DFT results

[r²SCAN+rVV10] (010)-oriented C₈H₈Cu₂N₈ surface (P2₁/c, #14), Cu-terminated, with N beneath and, on the other side, H-terminated, with H beneath: average surface energy = 0.36 J/m^2, average isotropic surface stress (positive = tensile) = -0.3 N/m